Calculated properties

Cs6InO3 (C2/m), wavelength: 555, thickness: 200
functional: r2SCAN+rVV10, from the optical spectrum
plasma energy of the free electrons: 1.76 eV

rhombohedral yttrium bismuth palladium telluride (Y4BiPdTe3) (No. 160)
functional: r2SCAN+rVV10, from the optical spectrum
plasma energy of the free electrons: 4.23 eV

rhombohedral calcium yttrium nitride (Ca4YN3) (No. 166)
functional: r2SCAN, from the optical spectrum
plasma energy of the free electrons: 2.57 eV

Zn2Ga4O7F (R3m)
functional: r2SCAN, from the optical spectrum
plasma energy of the free electrons: 3.40 eV